## GeBi3SbTe7 (P3m1), neutral Te interstitial, 36-atom cell, from the pure elements
DFT-PBEsol results
remark: doubtful: it includes the strain energy of another functional's geometry
formation energy: 1.20 eV

## Sc2GaAlO6 (Cm), N substituting for O (next to 1 Al, 1 Ga and 2 Sc), 1 in 24
DFT-PBEsol results
net spin moment of the cell: 1 μB
largest spin moment on one atom: 0.453 μB

## SiGe (Cm), neutral Ge-on-Si antisite (site 4 of 5), 30-atom cell, Ge-rich
DFT (LDA) results
remark: doubtful: it includes the strain energy of another functional's geometry
formation energy: -0.02 eV

## SnGeSi2O8 (P-1)
rigid-ion Morse (force field) results
volume: 9.5 Å³ per atom

## Ga3AlN4 (P3m1), neutral Al-on-Ga antisite (site 3 of 3), 32-atom cell, from the pure elements
DFT-PBE results
remark: doubtful: it includes the strain energy of another functional's geometry
formation energy: -1.99 eV

## face-centered cubic nickel(001) slab, 3.5-Å-thick slab
DFT-PBE results
magnetic moment: 0.67 μB per atom

## Mg3STe2(11-20) slab (P3m1, trigonal), 8.7-Å-thick slab
HSE06@PBE results
calculated band gap: 3.24 eV

## hafnium titanate (P21212, orthorhombic), point defect Ga_Ti, 1 of 4 replaced
DFT-r2SCAN results
calculated widest gap near the Fermi level: 3.054 eV
calculated gap between filled and empty levels: 0.000 eV
measured: HfTiO4 (orthorhombic, Pbcn): optical gap 3.42 eV (nanostructure, nanocrystalline sputtered film, allowed indirect transition, optical transmission)

## β-Si3N4 (P63/m), (0001) surface, 4.4 Å film
DFT (LDA) results
remark: doubtful: it includes the strain energy of another functional's geometry
surface energy: 3.37 J/m²
measured: Si3N4 (phase not stated): mean surface energy 1.8 J/m² (powder, clean, not oxidised)

## In2ZnMg3 (P-62m, hexagonal)
DFT-r2SCAN results
elastic constant C33: 92.82 GPa
elastic constant C44: 9.35 GPa
Poisson's ratio (Hill average): 0.372
longitudinal speed of sound in a polycrystal: 3.697 km/s
transverse speed of sound in a polycrystal: 1.668 km/s
elastic Debye temperature: 200.7 K

## barium carbonate(11-20) slab (R3m, rhombohedral), 8.1-Å-thick slab
DFT-PBE results
surface energy: 0.44 J/m²

## A15 trimolybdenum silicide (Pm-3n, cubic), neutral point defect Vac_Si, Si-rich limit, 32-atom supercell
DFT-r2SCAN results
remark: doubtful: it includes the strain energy of another functional's geometry
formation energy: 3.36 eV

## PbSn2Co3Th3 (Amm2, orthorhombic)
DFT-r2SCAN results
mean distance from Pb to its 12 nearest neighbours: 3.161 Å

## Nb3TaAsP3 (Pmm2, orthorhombic), neutral point defect Vac_Nb (next to 4 As and 2 P), 32-atom cell, μi = μi(pure element)
SevenNet-l3i5 (machine-learned potential) results
formation energy: 2.15 eV

## rutile germanium dioxide(001) slab, 7.2-Å-thick slab
PBEsol+D3(BJ) results
remark: doubtful: it includes the strain energy of another functional's geometry
surface energy: 2.65 J/m²

## MgZnTe2 (P3m1)
HSE06@PBE results
calculated smallest direct gap: 2.177 eV